At the PBEsol level, the (101̄3) face of C₃SnZr₄ [P6₃/mmc] shows a surface energy of 2.34 J/m2. According to r²SCAN, the (100) face of As₂Cu₅NaS₈ [Pm] has a surface energy of 0.27 J/m2. According to r²SCAN+rVV10, the (100) face of AlBaLiMgN₄Si [P4₂] (remark: perhaps lowered by a distortion) has a surface energy of 1.51 J/m2. According to r²SCAN, the (011̄1) face of In₆O₁₈TeW₂ [P321] has a surface energy of 1.17 J/m2. At the r²SCAN level, the (202̄5) face of As₄Ge₃Nb₆Ni₁₆ [R3̄m] (NSP calculation) shows a surface energy of 1.98 J/m2. According to r²SCAN, the (013) face of AsSr [Immm] has a surface energy of 0.55 J/m2. According to r²SCAN, the (101̄1) face of IrPt₃Sb₄ [P3̄m1] has a surface energy of 0.76 J/m2. According to r²SCAN+D4, the (201) face of CuI₄La [P4/nbm] has a surface energy of 0.17 J/m2. At the r²SCAN+rVV10 level, the (112) face of Ac₂N₃Pt [Immm] (alternative termination) shows a surface energy of 1.45 J/m2. At the r²SCAN+rVV10 level, the (011̄3) face of B₂Ir₉La₄ [P3̄m1] shows a surface energy of 2.15 J/m2. According to r²SCAN, the (001) face of Fe₅Si₂Ti [P4/mmm] has a surface energy of 2.08 J/m2. At the r²SCAN level, the (111) surface of Cs2CrO4 [Cmc21] (no spin) (remark: perhaps lowered by a distortion) shows a surface energy of 0.28 J/m2. According to r²SCAN, the (112) face of hafnium titanate [I4₁/amd] has a surface energy of 1.09 J/m2. At the r²SCAN level, the (110) face of Cu₂SiTe₃ [Cc] shows a surface energy of 0.38 J/m2. At the r²SCAN level, the (112̄1) face of Mg₃₂S₆Se₂₅Te [P6̄m2] shows a surface energy of 0.60 J/m2. At the r²SCAN level, the (115) face of Al₁₃Sc₂Ti₅ [P4/mmm] shows a surface energy of 1.23 J/m2. According to r²SCAN, the (001) face of Al₃Ga₅GeO₁₄ [Cm] has a surface energy of 1.27 J/m2. According to r²SCAN, the (201) face of Hf₂Re₆Y [Cmcm] has a surface energy of 2.92 J/m2. According to r²SCAN+rVV10, the (101̄6) face of Ga₂HfS₄ [P3m1] (remark: may be polar) has a surface energy of 0.71 J/m2. According to r²SCAN+U, the (111) surface of Y2Ni2O7 [Fd-3m] (no spin) (remark: may be polar) has a surface energy of 1.43 J/m2. According to r²SCAN, the (112) face of barium disilicate [Cmce] has a surface energy of 0.46 J/m2. According to r²SCAN+rVV10, the (100) face of Mg₄Sn₁₁Te₁₆ [P4/mmm] has a surface energy of 0.31 J/m2. According to r²SCAN, the (001) face of CeLa₂O₁₀Ti₂Y [Pm] has a surface energy of 0.46 J/m2. At the r²SCAN level, the (102) face of Ga₂MgP₄Si [I4̄] shows a surface energy of 0.85 J/m2.